Simulation summary

Calculations on tetragonal YAu2 in I4/mmm, tetragonal with PBEsol yield a density of 13.25 g/cm3, an average nearest-neighbor distance of 2.972 Å, an a of 3.681 Å, a lattice constant c of 8.929 Å and an average distance from the Y site to its 10 nearest neighbors of 2.993 Å. In the lab, it shows a = 3.691, c = 8.959 Å (MoSi2 type).

Calculations on orthorhombic TaNbSb2 in Imm2, orthorhombic with PBEsol yield a density of 10.38 g/cm3, an average nearest-neighbor distance of 2.772 Å, an a of 3.686 Å, a b-axis length of 3.712 Å, a lattice constant c of 12.10 Å and an average distance from the Sb site to its 6 nearest neighbors of 2.781 Å.

Calculations on hexagonal SiSn in P63mc, hexagonal with PBEsol yield a density of 4.531 g/cm3, an average nearest-neighbor distance of 2.591 Å, an a of 4.224 Å, a lattice constant c of 6.964 Å and an average distance from the Sn site to its 4 nearest neighbors of 2.595 Å.

Calculations on double perovskite Cs2CuInBr6 with PBE yield a density of 4.682 g/cm3, an average nearest-neighbor distance of 2.938 Å, an a of 10.94 Å and an average distance from the Cu site to its 6 nearest neighbors of 2.696 Å.

With PBE+D3(BJ), we obtain for ReSSe in P-6m2 a density of 9.170 g/cm3, an average nearest-neighbor distance of 2.466 Å, an a of 3.176 Å, a lattice constant c of 12.32 Å and an average distance from the Re site to its 6 nearest neighbors of 2.466 Å.

With PBE, we obtain for SnSiO4 in Pmn21 a density of 5.700 g/cm3, an average nearest-neighbor distance of 1.875 Å, an a of 2.987 Å, a b-axis length of 9.188 Å, a lattice constant c of 4.475 Å and an average distance from the Sn site to its 6 nearest neighbors of 2.056 Å.

Calculations on Ni in I4/mmm with PBE yield a density of 9.008 g/cm3, an average nearest-neighbor distance of 2.482 Å, an a of 2.483 Å, a lattice constant c of 3.510 Å and an average distance from the Ni site to its 12 nearest neighbors of 2.483 Å. In the lab, Ni (Fm-3m) shows a density of 8.9 g/cm³ (fibre).

Calculations on PtF2 in P42/mnm with r²SCAN yield a density of 9.246 g/cm3, an average nearest-neighbor distance of 2.035 Å, an a of 4.677 Å, a lattice constant c of 3.828 Å and an average distance from the Pt site to its 6 nearest neighbors of 2.210 Å.

Calculations on Cd2HgSe3 in P3m1 with PBE yield a density of 6.112 g/cm3, an average nearest-neighbor distance of 2.686 Å, an a of 4.395 Å, a lattice constant c of 10.76 Å and an average distance from the Se site to its 4 nearest neighbors of 2.691 Å.

Calculations on rhombohedral Ti2Si3C3Sn2 in R3m, rhombohedral with rev-vdW-DF2 yield a density of 4.783 g/cm3, an average nearest-neighbor distance of 2.098 Å, an a of 3.176 Å, a lattice constant c of 54.07 Å and a mean radius of the first coordination shell around the titanium site of 2.660 Å.

With PBEsol, we obtain for L1₂-ordered AgPt3 a density of 18.80 g/cm3, an average nearest-neighbor distance of 2.787 Å, an a of 3.941 Å and an average distance from the Ag site to its 12 nearest neighbors of 2.787 Å. In experiments on AgPt3 (Pm-3m), a = 3.9 Å (AuCu3 I type (L1_2)).

With PBEsol, we obtain for CoCu in P-6m2 a density of 9.312 g/cm3, an average nearest-neighbor distance of 2.461 Å, an a of 2.461 Å, a lattice constant c of 4.166 Å and an average distance from the Cu site to its 12 nearest neighbors of 2.491 Å.

With r²SCAN, we obtain for orthorhombic CsGeI3 in Pnma, orthorhombic a density of 4.619 g/cm3, an average nearest-neighbor distance of 3.125 Å, an a of 10.63 Å, a b-axis length of 4.517 Å, a lattice constant c of 17.56 Å and a shortest Cs nearest-neighbor distance of 3.861 Å.

With rev-vdW-DF2, we obtain for rhombohedral Ge2Sc4Se3Te5 in R3m, rhombohedral a density of 5.058 g/cm3, an average nearest-neighbor distance of 2.740 Å, an a of 3.832 Å, a lattice constant c of 92.92 Å and a mean radius of the first coordination shell around the scandium site of 3.156 Å.

With r²SCAN, we obtain for Ru in Fm-3m a density of 12.38 g/cm3, an average nearest-neighbor distance of 2.676 Å, an a of 3.785 Å and an average distance from the Ru site to its 12 nearest neighbors of 2.676 Å. Measurements on Ru (hexagonal, P63/mmc) find a density of 12.3 g/cm³ (298 K).

Calculations on tetragonal BaSrZrTiO6 in P42/m, tetragonal with PBEsol yield a density of 5.776 g/cm3, an average nearest-neighbor distance of 2.144 Å, an a of 5.719 Å and a lattice constant c of 8.086 Å.